Computed values

With r2SCAN, we obtain for Li₂MgIn (space group Fm3̄m) a minimum lithium–indium bond distance d_min of 2.89 Å and a minimum lithium–magnesium bond distance d_min of 2.89 Å.